First-principles data

We ran LDA on MoS2 6-layer stack, stacking order AbA CaC AbA CaC AbA BcB (bottom to top) (site order: bottom to top, uppercase = anion) (remark: not checked against measurements) and found that its spacing between the facing atomic planes of layers 1 and 2 (from the bottom) is 2.892 Å, its spacing between the facing atomic planes of layers 2 and 3 (from the bottom) is 2.896 Å, its spacing between the facing atomic planes of layers 3 and 4 (from the bottom) is 2.897 Å, its spacing between the facing atomic planes of layers 4 and 5 (from the bottom) is 2.896 Å and its spacing between the facing atomic planes of layers 5 and 6 (from the bottom) is 2.889 Å.